Computed values

We ran CCSD(T)//ωB97X-D3(BJ) on the gas-phase dissociative ionization e⁻ + SiH3(CH2SiMe3) → SiH3⁺ + CH2SiMe3 + 2 e⁻ (remark: not checked against measurements) and found that its thermochemical threshold at 0 K is 11.84 eV.
When the loss of F⁻ from ReF3 on gas-phase electron attachment to leave neutral ReF2 is calculated with PBE0-D3(BJ)//ωB97X-D3(BJ) (remark: not checked against measurements), the thermochemical threshold at 0 K is 1.31 eV.
When HfO2 (polar orthorhombic Pca2₁) doped with Sr on 3.12% of the cation sublattice and charge-balanced by vacancies on 1.56% of O sites ((111) film at -3% biaxial strain, one quasi-random Hf31SrO63 cell, uniform polarization reversal through the tetragonal structure) is calculated with r2SCAN meta-GGA (remark: not checked against measurements; the tetragonal structure is no minimum here, so the path may pass by others), the ΔEsw (switching barrier) is 55.5 meV per formula unit, the total energy change on polarization reversal with the dopant configuration frozen is 45.4 meV per formula unit and the ferroelectric polarization Ps along c, half of the total reversal 2P_s is 52.5 μC/cm2.
We ran ωB97M-V//r2SCAN+rVV10 on the reaction MoO2Cl* + H2 → (MoO2Cl·H2)* (with its H-H bond parted) on hydroxylated monoclinic ZrO2(-111), with 4.5 bridging OH per nm², carrying the product of O-H* + MoO2Cl2 → O-MoO2Cl* + HCl (1.33 nm² cell) (remark: not checked against measurements; a structure isn't fully relaxed; the precursor's own reaction is doubtful) and found that its ΔE_rxn (separated reactants → adsorbed products) is -0.91 eV.